{"formula": "BiNiCeH₂", "sg": "P6₃/mmc", "xc": "r2SCAN", "average Bader charge of Ce [e]": 1.58, "average Bader charge of Ni [e]": -0.20, "average Bader charge of Bi [e]": -0.51, "average Bader charge of H [e]": -0.44}
{"formula": "C₈H₈Br₂N₄O₂Re", "sg": "C2/c", "xc": "r²SCAN+rVV10", "calculated Eg (direct) [eV]": 0.47, "calculated band-gap energy (incl. SOC) [eV]": 0.46}
{"formula": "Fr2TiF6", "sg": "P-3m1", "xc": "r²SCAN+U", "zz component of the Fr electric-field-gradient tensor in its principal axis system [×10²¹ V/m²]": 5.40, "ηQ(Fr)": 0.00, "zz component of the Ti electric-field-gradient tensor in its principal axis system [×10²¹ V/m²]": 1.17, "ηQ(Ti)": 0.00, "magnitude of CQ(Ti) [MHz]": 6.98, "highest ν_NQR(Ti) [MHz]": 1.50}
{"formula": "K3MnH5", "sg": "I4/mcm", "xc": "r2SCAN", "volume per atom [A^3/atom]": 18.3}